Simulation summary

Compound; Case; Method; Remark; Result
a-SiO₂ surface, OH coverage 4.1 nm⁻²; etch step (*O)2SiF2 + HCl(g) → (*O)SiClF2 + *OH (HCl breaking the Si-O back bond), at a site where one Si atom starts bonded to F at 1.58, F at 1.58, O at 1.59, O at 1.61 Å, 1.45 nm² cell; transition-state theory on HSE06-D3(BJ)//r²SCAN+rVV10; "r2SCAN+rVV10 missed its lab check on barriers; one patch of a glass that a learned potential made; one site of one small amorphous model; the reference surface relaxed to a lower form; the surface is metastable, as it has a lower form"; "log10(rate/s⁻¹) per free site, from the gas at 1 Torr and 25 °C -15.6; log10(rate/s⁻¹) per free site, from the gas at 1 Torr and 250 °C -7.9; log10(rate/s⁻¹) per free site, from the gas at 1 Torr and 600 °C -3.8; log10 k (k in s⁻¹) at 25 °C, starting from the adsorbed state -11.4; log10 k (k in s⁻¹) at 250 °C, starting from the adsorbed state -1.6; log10 k (k in s⁻¹) at 600 °C, starting from the adsorbed state 3.6"
clean Si(111)-2×2 with adatoms; "reaction AsH3(g) → AsH2* + H* (dissociative adsorption; AsH2 goes to the Si adatom and H to the Si rest atom) at an adatom and the nearest rest atom (bare Si and bare Si), 1.54 nm² cell"; transition-state theory on rev-vdW-DF2//r²SCAN+rVV10; r2SCAN+rVV10 missed its lab check on barriers; "log10(rate/s⁻¹) per free site from the gas at 1 Torr, 400 °C 3.0; log10(rate/s⁻¹) per free site from the gas at 1 Torr, 600 °C 2.8; log10(rate/s⁻¹) per free site from the gas at 1 Torr, 800 °C 2.8; log10(rate/s⁻¹) per free site from the gas at 1 Torr, 1000 °C 2.8"